transition-state theory on rev-vdW-DF2//r²SCAN+rVV10 gives the reaction Hf(NMe2)4 → HfC8H24N4(H)* (in which the surface's O-H bond parts, with what it took from the surface in brackets; Hf(NMe2)4 = tetrakis(dimethylamido)hafnium) at a full inhibitor layer of bis(dimethylamino)dimethylsilane (bound by SiMe2(NMe2)2 + H* → SiC4H12N* + C2H7N; 1.7 per nm²), less one molecule per cell, on amorphous HfO2 with 6.7 OH/nm² (supercell area 1.19 nm², p_gas = 10 Pa) (remark: not checked against measurements; one patch of a glass that a learned potential made; other bonds change too; the product can fall back, so it assumes a further step that takes 1 s; with estimated vibrations) a base-10 logarithm of the per-site net rate in s⁻¹ at 150 °C, assuming no competing reactions of 4.1, a base-10 logarithm of the per-site net rate in s⁻¹ at 250 °C, assuming no competing reactions of 3.2 and a base-10 logarithm of the per-site net rate in s⁻¹ at 350 °C, assuming no competing reactions of -0.5.
transition-state theory on r²SCAN+rVV10 predicts that the reaction Ru(cymene)(chd) → Ru(cymene)* + chd (Ru(cymene)(chd) = (1,3-cyclohexadiene)(p-cymene)ruthenium) on Si(100) (2×1) reconstructed surface with every dimer atom capped by one H (supercell area 1.18 nm², p_gas = 10 Pa) (remark: this method missed its lab check on sticking probabilities; a lower path may exist; crowded by its periodic images; the adsorbed product is no minimum) has a base-10 logarithm of the per-site net rate in s⁻¹ at 150 °C, assuming no competing reactions of -10.7, a base-10 logarithm of the per-site net rate in s⁻¹ at 250 °C, assuming no competing reactions of -9.0, a base-10 logarithm of the per-site net rate in s⁻¹ at 350 °C, assuming no competing reactions of -7.7 and a base-10 logarithm of the per-site net rate in s⁻¹ at 450 °C, assuming no competing reactions of -6.8.
transition-state theory on optB88-vdW//r²SCAN+rVV10 gives the reaction O-[C3H9Si]* + MoO2Br2 → O-MoO2Br* + [C3H9Si]Br at a full inhibitor layer of (dimethylamino)trimethylsilane (bound by SiMe3(NMe2) + H* → SiC3H9* + C2H7N; 2.8 per nm²), less one molecule per cell, on amorphous SiO2 with 4.1 OH/nm² (supercell area 1.45 nm², p_gas = 10 Pa) (remark: not checked against measurements; one patch of a glass that a learned potential made; the slab has a lower form; with estimated vibrations) a base-10 logarithm of the per-site net rate in s⁻¹ at 250 °C, assuming no competing reactions of -10.5, a base-10 logarithm of the per-site net rate in s⁻¹ at 400 °C, assuming no competing reactions of -8.3 and a base-10 logarithm of the per-site net rate in s⁻¹ at 550 °C, assuming no competing reactions of -6.8.
transition-state theory on rev-vdW-DF2//r²SCAN+rVV10 gives the reaction [C4H11N]* + MoO2Cl2 → [C4H11N]·MoO2Cl2 at a full inhibitor layer of butylamine (bound by BuNH2 → C4H11N*; 1.7 per nm²) on amorphous Si3N4 with 4.3 NH2 and 4.3 NH per nm² (1.16 nm² cell, gas at 10 Pa) (remark: not checked against measurements; an unconfirmed saddle; its edge-sharing tetrahedra may be unusually reactive; one patch of a glass that a learned potential made; the slab has a lower form; with estimated vibrations) a base-10 logarithm of the per-site net rate in s⁻¹ at 250 °C, assuming no competing reactions of 4.2, a base-10 logarithm of the per-site net rate in s⁻¹ at 400 °C, assuming no competing reactions of 4.2 and a base-10 logarithm of the per-site net rate in s⁻¹ at 550 °C, assuming no competing reactions of 4.1.